Relaxed structures from a DFT study of SiH3CH3 adsorbed on Si-terminated IrSi(011) (axes b < a < c) precovered with 7.6 Si per nm²

They can include metastable forms and reference structures, such as a clean host or a free molecule. Learned potentials proposed many of the starting structures, and made any amorphous part.

A slab (CH6Ir48Si61), relaxed in rev-vdW-DF2 with the first 48 atoms held:
116
Lattice="13.176 0 0 -5.5698 11.9409 0 0 0 25" pbc="T T F"
Si 6.923 2.416 6
Si -0.296 2.818 6
Si 2.237 5.401 6
Si 8.194 5.803 6
Si -2.449 8.386 6
Si 3.507 8.788 6
Si 6.04 11.371 6
Si -1.179 11.774 6
Ir 0.398 0.6 6.788
Ir 4.62 2.107 6.788
Ir 8.888 3.585 6.788
Ir -0.066 5.092 6.788
Ir 4.201 6.571 6.788
Ir 8.423 8.078 6.788
Ir -0.485 9.556 6.788
Ir 3.737 11.063 6.788
Ir 6.696 0.194 7.05
Ir 10.963 1.672 7.05
Ir 2.009 3.179 7.05
Ir 6.277 4.657 7.05
Ir -2.677 6.164 7.05
Ir 1.59 7.643 7.05
Ir 5.812 9.15 7.05
Ir -3.096 10.628 7.05
Si 2.703 0.961 7.837
Si 8.66 1.364 7.837
Si 11.193 3.947 7.837
Si 3.973 4.349 7.837
Si 6.506 6.932 7.837
Si -0.713 7.334 7.837
Si 1.82 9.917 7.837
Si 7.777 10.319 7.837
Si 12.434 0.724 8.916
Si 5.215 1.126 8.916
Si 7.747 3.709 8.916
Si 0.528 4.111 8.916
Si 3.061 6.694 8.916
Si 9.018 7.096 8.916
Si -1.625 9.68 8.916
Si 4.331 10.082 8.916
Ir 10.131 0.415 9.704
Ir 1.222 1.894 9.704
Ir 5.444 3.401 9.704
Ir 9.712 4.879 9.704
Ir 0.758 6.386 9.704
Ir 5.025 7.864 9.704
Ir -3.929 9.371 9.704
Ir 0.339 10.849 9.704
Ir 7.534 1.518 9.953
Ir -1.381 2.983 10.027
Ir 2.847 4.504 9.952
Ir 7.109 5.966 10.026
Ir -1.84 7.487 9.956
Ir 2.421 8.951 10.029
Ir 6.65 10.472 9.952
Ir -2.264 11.936 10.029
Si 3.523 2.297 10.722
Si 9.513 2.643 10.726
Si -1.167 5.282 10.73
Si 4.828 5.625 10.726
Si 7.325 8.267 10.721
Si 0.141 8.609 10.73
Si 2.639 11.251 10.722
Si -4.545 11.595 10.728
Si 0.058 1.992 11.807
Si 6.029 2.486 11.83
Si 8.549 4.982 11.81
Si 1.337 5.475 11.831
Si 3.855 7.961 11.809
Si -3.346 8.458 11.832
Si -0.829 10.946 11.81
Si 5.143 11.435 11.826
Ir 6.742 0.226 12.532
Ir 2.055 3.214 12.529
Ir 5.855 9.182 12.536
Ir -2.634 6.201 12.557
Ir 8.314 2.731 12.831
Ir 3.62 5.714 12.823
Ir -1.064 8.701 12.831
Ir 7.428 11.685 12.826
Ir 4.087 1.212 12.865
Ir 10.964 1.694 12.853
Ir -0.601 4.199 12.873
Ir 6.276 4.685 12.874
Ir 7.885 7.188 12.865
Ir 1.589 7.67 12.89
Ir 3.201 10.168 12.868
Ir -3.095 10.655 12.886
Si 1.776 1.002 13.597
Si 10.267 3.976 13.599
Si 5.574 6.969 13.592
Si 0.89 9.96 13.596
Si 9.091 0.454 13.727
Si 4.402 3.438 13.728
Si -0.286 6.423 13.74
Si 8.203 9.41 13.733
Si 5.412 0.16 14.632
Si 0.721 3.119 14.625
Si 9.18 6.128 14.637
Si 4.512 9.099 14.633
Si 12.164 0.995 14.817
Si 7.511 3.998 14.816
Si 2.814 6.956 14.83
Si -1.872 9.95 14.831
Si 7.439 1.46 14.982
Si 2.738 4.421 14.975
Si -1.955 7.412 14.985
Si 6.533 10.397 14.974
H 10.303 2.996 16.036
H -0.916 5.05 17.078
Si 10.474 3.363 17.487
H -0.215 3.487 17.575
C -1.04 4.191 17.755
H 9.354 4.287 17.839
H 10.345 2.115 18.296
H -0.955 4.556 18.789

A slab (CH6Ir48Si61), relaxed in rev-vdW-DF2 with the first 48 atoms held:
116
Lattice="13.176 0 0 -5.5698 11.9409 0 0 0 25" pbc="T T F"
Si 6.923 2.416 6
Si -0.296 2.818 6
Si 2.237 5.401 6
Si 8.194 5.803 6
Si -2.449 8.386 6
Si 3.507 8.788 6
Si 6.04 11.371 6
Si -1.179 11.774 6
Ir 0.398 0.6 6.788
Ir 4.62 2.107 6.788
Ir 8.888 3.585 6.788
Ir -0.066 5.092 6.788
Ir 4.201 6.571 6.788
Ir 8.423 8.078 6.788
Ir -0.485 9.556 6.788
Ir 3.737 11.063 6.788
Ir 6.696 0.194 7.05
Ir 10.963 1.672 7.05
Ir 2.009 3.179 7.05
Ir 6.277 4.657 7.05
Ir -2.677 6.164 7.05
Ir 1.59 7.643 7.05
Ir 5.812 9.15 7.05
Ir -3.096 10.628 7.05
Si 2.703 0.961 7.837
Si 8.66 1.364 7.837
Si 11.193 3.947 7.837
Si 3.973 4.349 7.837
Si 6.506 6.932 7.837
Si -0.713 7.334 7.837
Si 1.82 9.917 7.837
Si 7.777 10.319 7.837
Si 12.434 0.724 8.916
Si 5.215 1.126 8.916
Si 7.747 3.709 8.916
Si 0.528 4.111 8.916
Si 3.061 6.694 8.916
Si 9.018 7.096 8.916
Si -1.625 9.68 8.916
Si 4.331 10.082 8.916
Ir 10.131 0.415 9.704
Ir 1.222 1.894 9.704
Ir 5.444 3.401 9.704
Ir 9.712 4.879 9.704
Ir 0.758 6.386 9.704
Ir 5.025 7.864 9.704
Ir -3.929 9.371 9.704
Ir 0.339 10.849 9.704
Ir 7.534 1.519 9.951
Ir -1.381 2.981 10.026
Ir 2.846 4.501 9.956
Ir 7.107 5.966 10.029
Ir -1.839 7.486 9.951
Ir 2.422 8.951 10.029
Ir 6.651 10.473 9.953
Ir -2.264 11.938 10.026
Si 3.52 2.296 10.73
Si 9.514 2.64 10.727
Si -1.164 5.282 10.721
Si 4.827 5.624 10.73
Si 7.326 8.266 10.722
Si 0.141 8.61 10.728
Si 2.64 11.252 10.721
Si -4.546 11.599 10.726
Si 0.059 1.996 11.81
Si 6.023 2.49 11.831
Si 8.541 4.976 11.809
Si 1.34 5.473 11.831
Si 3.857 7.961 11.81
Si -3.347 8.449 11.826
Si -0.825 10.947 11.807
Si 5.145 11.442 11.83
Ir 6.742 0.228 12.528
Ir -2.635 6.197 12.535
Ir 5.859 9.182 12.531
Ir 2.052 3.215 12.555
Ir 8.306 2.729 12.824
Ir 3.623 5.716 12.831
Ir -1.062 8.7 12.826
Ir 7.43 11.687 12.831
Ir 4.085 1.213 12.873
Ir 10.962 1.699 12.874
Ir -0.605 4.202 12.865
Ir 6.275 4.684 12.89
Ir 7.887 7.182 12.867
Ir 1.592 7.669 12.886
Ir 3.203 10.167 12.864
Ir -3.096 10.649 12.853
Si 1.778 0.991 13.599
Si 10.26 3.984 13.592
Si 5.576 6.975 13.596
Si 0.892 9.957 13.597
Si 9.088 0.452 13.727
Si 4.4 3.437 13.74
Si -0.287 6.424 13.733
Si 8.207 9.409 13.727
Si 5.407 0.133 14.625
Si 0.691 3.142 14.636
Si 9.199 6.113 14.632
Si 4.528 9.115 14.631
Si 12.197 1.013 14.816
Si 7.5 3.97 14.831
Si 2.814 6.965 14.831
Si -1.897 9.95 14.817
Si 7.424 1.435 14.974
Si 2.73 4.426 14.983
Si -1.957 7.412 14.973
Si 6.555 10.415 14.982
H 1.808 0.008 16.036
H 3.766 2.067 17.068
Si 1.977 0.384 17.484
H 4.465 0.506 17.575
C 3.639 1.212 17.751
H 0.858 1.311 17.83
H -3.723 11.081 18.3
H 3.724 1.584 18.782

A slab (CH6Ir48Si61), relaxed in rev-vdW-DF2 with the first 48 atoms held:
116
Lattice="13.176 0 0 -5.5698 11.9409 0 0 0 25" pbc="T T F"
Si 6.923 2.416 6
Si -0.296 2.818 6
Si 2.237 5.401 6
Si 8.194 5.803 6
Si -2.449 8.386 6
Si 3.507 8.788 6
Si 6.04 11.371 6
Si -1.179 11.774 6
Ir 0.398 0.6 6.788
Ir 4.62 2.107 6.788
Ir 8.888 3.585 6.788
Ir -0.066 5.092 6.788
Ir 4.201 6.571 6.788
Ir 8.423 8.078 6.788
Ir -0.485 9.556 6.788
Ir 3.737 11.063 6.788
Ir 6.696 0.194 7.05
Ir 10.963 1.672 7.05
Ir 2.009 3.179 7.05
Ir 6.277 4.657 7.05
Ir -2.677 6.164 7.05
Ir 1.59 7.643 7.05
Ir 5.812 9.15 7.05
Ir -3.096 10.628 7.05
Si 2.703 0.961 7.837
Si 8.66 1.364 7.837
Si 11.193 3.947 7.837
Si 3.973 4.349 7.837
Si 6.506 6.932 7.837
Si -0.713 7.334 7.837
Si 1.82 9.917 7.837
Si 7.777 10.319 7.837
Si 12.434 0.724 8.916
Si 5.215 1.126 8.916
Si 7.747 3.709 8.916
Si 0.528 4.111 8.916
Si 3.061 6.694 8.916
Si 9.018 7.096 8.916
Si -1.625 9.68 8.916
Si 4.331 10.082 8.916
Ir 10.131 0.415 9.704
Ir 1.222 1.894 9.704
Ir 5.444 3.401 9.704
Ir 9.712 4.879 9.704
Ir 0.758 6.386 9.704
Ir 5.025 7.864 9.704
Ir -3.929 9.371 9.704
Ir 0.339 10.849 9.704
Ir 7.533 1.518 9.954
Ir -1.382 2.98 10.028
Ir 2.847 4.502 9.952
Ir 7.108 5.966 10.029
Ir -1.839 7.488 9.953
Ir 2.421 8.952 10.027
Ir 6.65 10.473 9.951
Ir -2.264 11.936 10.027
Si 3.522 2.296 10.722
Si 9.514 2.638 10.728
Si -1.163 5.281 10.721
Si 4.828 5.624 10.726
Si 7.326 8.267 10.722
Si 0.139 8.612 10.731
Si 2.637 11.252 10.724
Si -4.545 11.596 10.727
Si 0.054 1.99 11.809
Si 6.025 2.487 11.831
Si 8.542 4.974 11.809
Si 1.339 5.469 11.828
Si 3.859 7.961 11.807
Si -3.344 8.457 11.83
Si -0.827 10.949 11.811
Si 5.141 11.443 11.83
Ir 6.74 0.229 12.543
Ir 2.052 3.212 12.537
Ir -2.633 6.195 12.53
Ir 5.858 9.182 12.532
Ir 8.309 2.729 12.827
Ir 3.623 5.713 12.823
Ir -1.061 8.703 12.838
Ir 7.423 11.684 12.824
Ir 4.082 1.214 12.865
Ir 10.962 1.697 12.886
Ir -0.603 4.196 12.866
Ir 6.277 4.683 12.886
Ir 7.889 7.181 12.865
Ir 1.59 7.666 12.869
Ir 3.201 10.166 12.864
Ir -3.099 10.653 12.877
Si 1.771 0.999 13.593
Si 10.263 3.985 13.592
Si 5.577 6.971 13.592
Si 0.893 9.953 13.601
Si 9.087 0.448 13.734
Si 4.398 3.438 13.733
Si -0.282 6.421 13.731
Si 8.203 9.406 13.73
Si 5.39 0.153 14.629
Si 0.712 3.132 14.632
Si 9.207 6.119 14.63
Si 4.513 9.099 14.629
Si 12.186 0.987 14.829
Si 7.5 3.974 14.829
Si 2.81 6.964 14.817
Si -1.88 9.964 14.828
Si 7.423 1.437 14.982
Si 2.735 4.428 14.98
Si -1.945 7.42 14.972
Si 6.538 10.393 14.976
H 0.593 8.733 16.256
H 2.534 10.065 16.823
Si 1.35 9.35 17.398
H -0.102 11.351 17.714
H 1.837 8.244 18.275
C 0.25 10.53 18.356
H -0.631 10.007 18.753
H 0.8 10.969 19.201

A slab (CH6Ir48Si61), relaxed in rev-vdW-DF2 with the first 48 atoms held:
116
Lattice="13.176 0 0 -5.5698 11.9409 0 0 0 25" pbc="T T F"
Si 6.923 2.416 6
Si -0.296 2.818 6
Si 2.237 5.401 6
Si 8.194 5.803 6
Si -2.449 8.386 6
Si 3.507 8.788 6
Si 6.04 11.371 6
Si -1.179 11.774 6
Ir 0.398 0.6 6.788
Ir 4.62 2.107 6.788
Ir 8.888 3.585 6.788
Ir -0.066 5.092 6.788
Ir 4.201 6.571 6.788
Ir 8.423 8.078 6.788
Ir -0.485 9.556 6.788
Ir 3.737 11.063 6.788
Ir 6.696 0.194 7.05
Ir 10.963 1.672 7.05
Ir 2.009 3.179 7.05
Ir 6.277 4.657 7.05
Ir -2.677 6.164 7.05
Ir 1.59 7.643 7.05
Ir 5.812 9.15 7.05
Ir -3.096 10.628 7.05
Si 2.703 0.961 7.837
Si 8.66 1.364 7.837
Si 11.193 3.947 7.837
Si 3.973 4.349 7.837
Si 6.506 6.932 7.837
Si -0.713 7.334 7.837
Si 1.82 9.917 7.837
Si 7.777 10.319 7.837
Si 12.434 0.724 8.916
Si 5.215 1.126 8.916
Si 7.747 3.709 8.916
Si 0.528 4.111 8.916
Si 3.061 6.694 8.916
Si 9.018 7.096 8.916
Si -1.625 9.68 8.916
Si 4.331 10.082 8.916
Ir 10.131 0.415 9.704
Ir 1.222 1.894 9.704
Ir 5.444 3.401 9.704
Ir 9.712 4.879 9.704
Ir 0.758 6.386 9.704
Ir 5.025 7.864 9.704
Ir -3.929 9.371 9.704
Ir 0.339 10.849 9.704
Ir 7.535 1.518 9.953
Ir -1.381 2.983 10.026
Ir 2.847 4.504 9.951
Ir 7.109 5.966 10.026
Ir -1.84 7.487 9.956
Ir 2.421 8.951 10.029
Ir 6.65 10.472 9.952
Ir -2.264 11.937 10.029
Si 3.523 2.297 10.722
Si 9.513 2.643 10.726
Si -1.167 5.282 10.73
Si 4.828 5.625 10.727
Si 7.325 8.267 10.721
Si 0.141 8.609 10.731
Si 2.639 11.251 10.722
Si -4.545 11.595 10.729
Si 0.058 1.992 11.807
Si 6.029 2.487 11.83
Si 8.549 4.982 11.81
Si 1.337 5.476 11.831
Si 3.855 7.961 11.809
Si -3.346 8.459 11.832
Si -0.829 10.946 11.81
Si 5.143 11.435 11.826
Ir 6.742 0.226 12.532
Ir 2.056 3.214 12.528
Ir 5.855 9.182 12.536
Ir -2.634 6.201 12.557
Ir 8.314 2.731 12.831
Ir 3.62 5.715 12.823
Ir -1.063 8.701 12.831
Ir 7.428 11.686 12.827
Ir 4.087 1.212 12.865
Ir 10.963 1.694 12.852
Ir -0.601 4.199 12.873
Ir 6.277 4.685 12.875
Ir 7.885 7.188 12.865
Ir 1.59 7.67 12.891
Ir 3.201 10.168 12.868
Ir -3.094 10.655 12.886
Si 1.776 1.002 13.597
Si 10.268 3.976 13.599
Si 5.574 6.969 13.592
Si 0.89 9.96 13.596
Si 9.091 0.454 13.727
Si 4.403 3.438 13.728
Si -0.286 6.423 13.74
Si 8.203 9.41 13.734
Si 5.412 0.161 14.632
Si 0.721 3.119 14.625
Si 9.18 6.129 14.638
Si 4.512 9.099 14.633
Si 12.162 0.995 14.818
Si 7.513 3.999 14.816
Si 2.815 6.956 14.831
Si -1.872 9.95 14.831
Si 7.44 1.461 14.983
Si 2.738 4.421 14.975
Si -1.954 7.412 14.986
Si 6.533 10.397 14.973
H 10.312 3.01 16.027
H -0.891 5.033 17.084
Si 10.481 3.363 17.482
H -0.206 3.463 17.582
C -1.026 4.174 17.759
H 9.369 4.295 17.836
H 10.338 2.11 18.281
H -0.941 4.538 18.794

A slab (CH6Ir48Si61), relaxed in rev-vdW-DF2 with the first 48 atoms held:
116
Lattice="13.176 0 0 -5.5698 11.9409 0 0 0 25" pbc="T T F"
Si 6.923 2.416 6
Si -0.296 2.818 6
Si 2.237 5.401 6
Si 8.194 5.803 6
Si -2.449 8.386 6
Si 3.507 8.788 6
Si 6.04 11.371 6
Si -1.179 11.774 6
Ir 0.398 0.6 6.788
Ir 4.62 2.107 6.788
Ir 8.888 3.585 6.788
Ir -0.066 5.092 6.788
Ir 4.201 6.571 6.788
Ir 8.423 8.078 6.788
Ir -0.485 9.556 6.788
Ir 3.737 11.063 6.788
Ir 6.696 0.194 7.05
Ir 10.963 1.672 7.05
Ir 2.009 3.179 7.05
Ir 6.277 4.657 7.05
Ir -2.677 6.164 7.05
Ir 1.59 7.643 7.05
Ir 5.812 9.15 7.05
Ir -3.096 10.628 7.05
Si 2.703 0.961 7.837
Si 8.66 1.364 7.837
Si 11.193 3.947 7.837
Si 3.973 4.349 7.837
Si 6.506 6.932 7.837
Si -0.713 7.334 7.837
Si 1.82 9.917 7.837
Si 7.777 10.319 7.837
Si 12.434 0.724 8.916
Si 5.215 1.126 8.916
Si 7.747 3.709 8.916
Si 0.528 4.111 8.916
Si 3.061 6.694 8.916
Si 9.018 7.096 8.916
Si -1.625 9.68 8.916
Si 4.331 10.082 8.916
Ir 10.131 0.415 9.704
Ir 1.222 1.894 9.704
Ir 5.444 3.401 9.704
Ir 9.712 4.879 9.704
Ir 0.758 6.386 9.704
Ir 5.025 7.864 9.704
Ir -3.929 9.371 9.704
Ir 0.339 10.849 9.704
Ir 7.533 1.516 9.958
Ir -1.382 2.981 10.03
Ir 2.847 4.502 9.953
Ir 7.109 5.967 10.029
Ir -1.838 7.489 9.954
Ir 2.423 8.954 10.024
Ir 6.651 10.475 9.954
Ir -2.264 11.937 10.026
Si 3.522 2.297 10.72
Si 9.513 2.639 10.731
Si -1.165 5.281 10.723
Si 4.829 5.625 10.728
Si 7.326 8.268 10.725
Si 0.141 8.615 10.725
Si 2.636 11.252 10.731
Si -4.543 11.595 10.727
Si 0.052 1.991 11.809
Si 6.028 2.489 11.832
Si 8.546 4.978 11.811
Si 1.34 5.462 11.825
Si 3.867 7.965 11.807
Si -3.344 8.46 11.832
Si -0.825 10.955 11.81
Si 5.14 11.447 11.832
Ir 2.051 3.213 12.538
Ir -2.63 6.198 12.535
Ir 5.859 9.187 12.538
Ir 6.739 0.23 12.565
Ir 8.31 2.73 12.831
Ir 3.626 5.715 12.824
Ir 1.593 7.664 12.841
Ir -1.057 8.702 12.832
Ir 7.424 11.685 12.822
Ir 4.081 1.22 12.864
Ir 10.963 1.7 12.892
Ir -0.602 4.198 12.868
Ir 6.28 4.686 12.887
Ir 7.892 7.186 12.868
Ir 3.205 10.172 12.872
Ir -3.093 10.658 12.881
Si 1.77 0.999 13.592
Si 10.263 3.991 13.597
Si 5.579 6.974 13.598
Si 0.898 9.943 13.591
Si 9.087 0.454 13.742
Si 4.401 3.442 13.733
Si -0.278 6.426 13.726
Si 8.209 9.41 13.732
Si 5.37 0.17 14.637
Si 0.709 3.13 14.634
Si 9.217 6.133 14.635
Si 4.517 9.096 14.636
Si 12.191 0.984 14.829
Si 7.503 3.977 14.83
Si 2.794 6.97 14.808
Si -1.844 9.976 14.818
Si 7.421 1.438 14.994
Si 2.731 4.43 14.972
Si -1.929 7.433 14.981
Si 6.542 10.391 14.978
H 1.04 9.202 15.892
Si 1.314 9.298 17.374
H 2.783 9.529 17.53
H 1.265 6.861 17.863
H 0.583 10.506 17.863
H -0.336 7.598 18.117
C 0.744 7.746 18.257
H 0.946 7.815 19.336
